Calculated properties

[r2SCAN meta-GGA] zinc blende Al0.75Sc0.25N with Mg on 2.08% of the cation sites and Hf on 2.08% of the cation sites, stress-free, one quasi-random Al34Sc12HfMgN48 cell (remark: not checked against measurements): ΔE relative to wurtzite = 109.5 meV per formula unit
[DFT-LDA] GaN in the flat-layer P6_3/mmc-type hexagonal structure (planarity imposed), with Be on 25% and Si on 25% of cation sites, no applied stress, one SQS realization with cell contents Ga24Be12Si12N48 (remark: not checked against measurements): ΔE relative to wurtzite = 469.9 meV per formula unit
[r2SCAN meta-GGA] rock salt AlN with Mg on 25% of the cation sites and Sn on 25% of the cation sites, stress-free, one quasi-random Al24Mg12Sn12N48 cell (remark: the same calculation in r2SCAN+rVV10 missed its lab check): ΔE relative to wurtzite = 277.7 meV per formula unit
[DFT (PBEsol)] zb-AlN:Mg,Zr with Mg on 25% and Zr on 25% of cation sites, no applied stress, one SQS realization with cell contents Al24Mg12Zr12N48 (remark: not checked against measurements): ΔE relative to wurtzite = 165.4 meV per formula unit